Computed values

Q: What does GGA-PBEsol give for a single Cu adatom on Ag(111) under 1.5% of biaxial compression (remark: not checked against measurements)?
A: The hopping barrier along the easiest diffusion direction is 0.082 eV.

Task: estimate the GGA-PBEsol result for an isolated Pd adatom on Mo(100) (remark: the same calculation in r2SCAN+rVV10 missed its lab check on barriers).
Answer: hopping barrier along the easiest diffusion direction 0.758 eV

Task: estimate the rev-vdW-DF2 result for a lone Ta adatom on an octahedrally coordinated (1T) ZrS2 monolayer (remark: the same calculation in r2SCAN+rVV10 missed its lab check on barriers).
Answer: hopping barrier along the easiest diffusion direction 0.972 eV

Task: estimate the RPBE result for a single Co adatom on the Cu(100) surface alloy with 25 at.% Pt in the outermost layer (remark: not checked against measurements; the added element's arrangement is assumed).
Answer: hopping barrier along the easiest diffusion direction 0.677 eV and exchange diffusion barrier with a surface atom 0.768 eV

Task: estimate the r²SCAN+rVV10 result for Co adatom on monolayer WSe2, biaxial tensile strain ε = 1.5%, single-adatom limit (remark: this method missed its lab check on barriers; a lower route may have been missed; the adatom is metastable, as it's lower once it enters or rearranges the surface; it may sink or react before it hops).
Answer: hopping barrier along the easiest diffusion direction 0.912 eV

Task: estimate the r²SCAN+rVV10 result for a single Fe adatom on monolayer MoTe2 (remark: this method missed its lab check on barriers; assumes that the spin changes freely along the path).
Answer: hopping barrier along the easiest diffusion direction 0.600 eV

Task: estimate the r²SCAN+rVV10 result for an isolated In adatom on Au(111) (remark: this method missed its lab check on barriers).
Answer: hopping barrier along the easiest diffusion direction 0.061 eV and exchange diffusion barrier with a surface atom 0.682 eV

Q: What does RPBE give for a lone O ad-atom directly on NiAl(110), with no layer in between (remark: the same calculation in r2SCAN+rVV10 missed its lab check on barriers)?
A: The hopping barrier along the easiest diffusion direction is 0.903 eV.

Q: What does RPBE give for an isolated Pb adatom on Ru(10-10) (remark: the same calculation in r2SCAN+rVV10 missed its lab check on barriers; the program warned about an electronic state; the slab's magnetism may be an artefact)?
A: The hopping barrier along the easiest diffusion direction is 0.172 eV and the surface migration energy by the hopping mechanism, second easiest direction is 0.841 eV.

Q: What does r²SCAN+rVV10 give for an isolated Ga adatom on Pt(111) (remark: this method missed its lab check on barriers; the program warned about an electronic state)?
A: The hopping barrier along the easiest diffusion direction is 0.185 eV.

Task: estimate the GGA-PBEsol result for Al adatom (single) on Al(111), top layer Al_3Ag in composition (remark: not checked against measurements; the added element's arrangement is assumed).
Answer: hopping barrier along the easiest diffusion direction 0.168 eV and exchange diffusion barrier with a surface atom 0.432 eV

Task: estimate the RPBE result for an isolated Pd adatom on Re(0001) (remark: the same calculation in r2SCAN+rVV10 missed its lab check on barriers).
Answer: hopping barrier along the easiest diffusion direction 0.316 eV

Task: estimate the HSE06//r²SCAN+rVV10 result for a lone Na adatom on bare anatase TiO2(101) (remark: the same calculation in r2SCAN+rVV10 missed its lab check on barriers; the program warned about an electronic state).
Answer: hopping barrier along the easiest diffusion direction 0.604 eV and surface migration energy by the hopping mechanism, second easiest direction 1.030 eV

Task: estimate the r²SCAN+rVV10 result for a lone S adatom on an octahedrally coordinated (1T) HfS2 monolayer (remark: this method missed its lab check on barriers).
Answer: hopping barrier along the easiest diffusion direction 0.605 eV

Q: What does RPBE give for an isolated In adatom on W(211) (remark: the same calculation in r2SCAN+rVV10 missed its lab check on barriers)?
A: The hopping barrier along the easiest diffusion direction is 0.196 eV and the surface migration energy by the hopping mechanism, second easiest direction is 0.927 eV.

Q: What does GGA-PBEsol give for Mo on Rh(111)-supported pseudomorphic bilayer Co (one adatom) (remark: not checked against measurements; a lower route may have been missed; it's partly embedded in the top layer; functionals disagree on its spin; the added element's arrangement is assumed)?
A: The hopping barrier along the easiest diffusion direction is 0.671 eV and the exchange diffusion barrier with a surface atom is 0.571 eV.

Q: What does HSE06//r²SCAN+rVV10 give for one Mg adatom on Si(111):F (one F on each surface Si) (remark: the same calculation in r2SCAN+rVV10 missed its lab check on barriers; the program warned about an electronic state; an idealized termination)?
A: The hopping barrier along the easiest diffusion direction is 0.164 eV.

Task: estimate the HSE06//r²SCAN+rVV10 result for Ru adatom on monolayer WS2, biaxial tensile strain ε = 1.5%, single-adatom limit (remark: the same calculation in r2SCAN+rVV10 missed its lab check on barriers).
Answer: hopping barrier along the easiest diffusion direction 0.935 eV

Q: What does r²SCAN+rVV10 give for an isolated Ag adatom on Fe(100) (remark: this method missed its lab check on barriers)?
A: The hopping barrier along the easiest diffusion direction is 0.471 eV and the exchange diffusion barrier with a surface atom is 1.046 eV.